Computed values

At the PBE+U level, MnTl2Ge2O6 (space group Fdd2, no. 43) shows an atomic volume of 18 Å³ per atom.
According to PBEsol, Cu3Ni2 (space group I4/mmm, no. 139) ([110] axis strained uniaxially by +1%) has an atomic volume of 11 Å³ per atom.